DFT results

Y3In2Al3N8 [Cm] (-2.4% biaxial strain in the (001) plane, other dimensions held) was studied in DFT (PBEsol), where its electron effective mass equals 0.41 m_0.
Within DFT (PBE), CdMgW2O8 [P2] (remark: doubtful) is found to have a harmonic mean of the directional hole effective masses of 2.381 m_0.